* gaseous TaCl2(OMe)⁻, doublet, anion of: dichloro(methoxo)tantalum: ωB97X-D3(BJ) energy of zero-point vibrations 1.165 eV, highest normal-mode frequency (harmonic) 3075 cm⁻¹
* gas-phase ion-pair formation e⁻ + TeMe(NHMe) → TeMe⁻ + NHMe⁺ (rearranged) + e⁻: B2GP-PLYP-D3(BJ)//ωB97X-D3(BJ) (remark: not checked against measurements) reaction threshold energy from thermochemistry at 0 K 6.28 eV